We ran PBEsol on GeSi3C4 (space group P-4m2) (-3% uniaxial strain along [001]) (remark: doubtful) and found that its mean electronic dielectric constant ε$_∞$ is 7.325 and its directionally averaged long-wavelength refractive index is 2.706. We ran HSE06 on In$_2$ScGaN$_4$ (space group Cm) (biaxially strained by -2% in the (100) plane) and found that its cell parameter a is 10.62 Å, its b-axis length is 3.131 Å, its unit-cell parameter c is 5.416 Å, its crystal density is 7.489 g/cm3, its average nearest-neighbour interatomic distance is 2.178 Å and its distance from nitrogen to the closest atom in its first coordination shell is 2.138 Å. When Pb$_3$MgSeTe$_3$ (space group R3m) is calculated with HSEsol, the calculated energy gap is 1.0 eV. When Al$_3$Ag (space group P4/nmm) is calculated with r²SCAN, the volume is 16 Å3/atom. When Sn2Sc2Te5 (space group P-3m1) is calculated with HSE06, the calculated energy gap is 0.4 eV. We ran TM on InAl2PAs2 (space group I-4m2) and found that its ΔH$_f$ is -0.3 eV per atom. We ran PBEsol on InSr$_2$BaO (space group P4/mmm) and found that its volume is 29 Å3/atom. We ran r²SCAN on Zn$_3$BeSe$_4$ (space group P$\bar{4}$3m) and found that its volume is 21 Å3/atom. We ran PBEsol on AlCu$_2$Ni (space group P4/mmm) and found that its incompressibility is 170 GPa. When RbIBr$_2$ (space group P6$_3$/mmc) is calculated with r²SCAN, the volume is 55 Å3/atom. We ran PBEsol on Ga$_3$Pd$_2$Sr (space group P6/mmm) (remark: doubtful) and found that its c-axis Drude plasma frequency is 5.475 eV. When SrBa$_2$O$_3$ (space group Immm) (-1.5% [010] uniaxial strain) is calculated with r²SCAN, the lowest zone-centre optic mode frequency (negative when imaginary) is 71.55 cm-1, the mean electronic dielectric constant ε$_∞$ is 3.801 and the directionally averaged long-wavelength refractive index is 1.950. When GaAl$_3$P$_2$As$_2$ (space group Amm2) is calculated with PET-OMAD-S (machine-learned potential), the volume is 22 Å3/atom. When Zr$_2$Cu$_4$Se$_3$S$_3$ (space group Cm) is calculated with PBEsol, the incompressibility is 55 GPa. We ran r²SCAN on RbK2I3 (space group P-3m1) and found that its volume is 47 Å3/atom. When Pt$_2$Mo (space group Fd$\bar{3}$m) is calculated with PBEsol (remark: doubtful: two programs disagree under PBEsol), the Drude plasma energy ħω_p averaged over directions is 2.657 eV. We ran RS-DDH on TiZr$_2$HfO$_8$ (space group P$\bar{4}$2m) and found that its calculated min. direct gap is 5.428 eV. We ran AM05 on PbSrBr$_2$Cl$_2$ (space group P$\bar{4}$m2) (remark: doubtful: the cell and its end members may not have kept one structure) and found that its SrPbCl$_4$–SrPbBr$_4$ mixing energy (P4/mmm endmembers as reference) is 8.946 meV atom⁻¹. We ran PET-OMat-S (machine-learned potential) on GaNi$_4$Ge$_3$ (space group Im$\bar{3}$m) (remark: without LO-TO splitting) and found that its top zone-centre optical mode is 209 cm-1. We ran PET-OMAD-S+D3(BJ) (machine-learned potential) on Li$_2$NaBN$_2$ (space group I4/mmm) and found that its volume is 10 Å3/atom. We ran HSEsol on CaMg2In2N4 (space group Cm) and found that its calculated min. direct gap is 1.595 eV. We ran HSE06 on Sn$_2$Ir$_2$Mg (space group P$\bar{3}$m1) (biaxially strained by -0.75% in the (11$\bar{2}$0) plane) and found that its lowest zone-centre optic mode frequency (negative when imaginary) is 81.70 cm-1. When MoW$_2$GeC$_4$ (space group P3m1) (biaxially strained by +1% in the (11$\bar{2}$0) plane) is calculated with HSE03, the density of states N(E) averaged over approximately E$_F$ ± 0.2 eV is 0.365 states/eV per atom, the energy relative to the unstrained structure is 2.716 meV atom⁻¹ and the ⟨σ$_∥$⟩ (tension positive) is 3.777 GPa. When LiO (space group P4$_2$/mmc) is calculated with RPA@r2SCAN (remark: doubtful: it includes the strain energy of another functional's geometry), the ΔH$_f$ is -1.2 eV per atom. As measured, Li2O2 (P63/mmc) has a formation enthalpy of -634.3 kJ/mol (298.15 K). We ran r²SCAN on Na$_3$KC$_4$N$_4$ (space group Pm) and found that its calculated energy gap is 6.3 eV. When GaLiS$_2$ (space group I$\bar{4}$2d) is calculated with PET-MAD-S 1.6 (machine-learned potential) (remark: without LO-TO splitting), the top zone-centre optical mode is 377 cm-1. We ran PBEsol on Ba4AsP (space group P4/mmm) and found that its lowest zone-centre optic mode frequency (negative when imaginary) is 40.11 cm-1, its e-ph resistivity at 300 K (I ∥ ab) is 72.02 uOhm cm, its phonon contribution to the c-axis resistivity at 300 K is 74.65 uOhm cm, its electron-phonon coupling parameter is 0.406 and its electron mean free path λ (300 K) is 3.882 nm. When AlHf$_3$N$_2$ (space group Immm) is calculated with r2SCAN+SOC, the calculated energy gap is 0.0 eV. We ran r2SCAN+D4 on AlGaMgSeSTe$_2$ (space group P1) (biaxially strained by +1.5% in the (010) plane) and found that its calculated energy gap is 2.2 eV. When Sn$_2$SrBr$_5$Cl (space group Cm) is calculated with PET-OMAD-S (machine-learned potential), the arithmetic mean of the Voigt and Reuss shear moduli is 7.07 GPa, the Hill-averaged Young's modulus is 18.69 GPa, the Poisson's ratio ν$_H$ in the Hill approximation is 0.322, the polycrystalline longitudinal sound velocity is 2.496 km s⁻¹, the polycrystalline transverse sound velocity is 1.279 km s⁻¹ and the Debye temperature (elastic) is 133.7 K. When BiTl$_2$Ag$_3$O$_6$ (space group C2/m) (biaxially strained by +1.6% in the (100) plane) is calculated with r²SCAN (remark: without LO-TO splitting), the top zone-centre optical mode is 528 cm-1. When IrPdNi2Si2 (space group P4mm) is calculated with SevenNet-l3i5 (machine-learned potential), the elastic stiffness c44 is 47.70 GPa, the Poisson's ratio ν$_H$ in the Hill approximation is 0.394, the polycrystalline longitudinal sound velocity is 5.639 km s⁻¹, the polycrystalline transverse sound velocity is 2.362 km s⁻¹ and the Debye temperature (elastic) is 340.9 K.